Computed values

Compound & Case & Theory & Remark & O 1s BE shift (initial state only) vs. mean O BE of the defect-free film [eV] & Initial-state contribution to the O 1s binding energy shift, referenced to the same atom with no defect present [eV] \\
\hline
melt-quenched amorphous InGaZnO$_{4}$ (quench rate 270 K/ps) & O atom (bonded to 1 In, 2 Ga and 1 Zn; 2.98 Å from the defect) at interstitial H (charge -1; as a hydroxyl; nearest metals Ga at 2.3 Å, Ga at 2.6 Å, In at 2.9 Å, Ga at 2.9 Å and Zn at 3.0 Å) & r2SCAN & not checked against measurements; a learned potential made the glass; metals trap two of the electrons, and in HSE06 such forms are almost never as stable as charge +1; includes a lasting rearrangement of the glass; without the cell's charged background, about 0.2 eV higher per unit of positive charge; with the core hole its sign may differ & 0.72 & 0.02 \\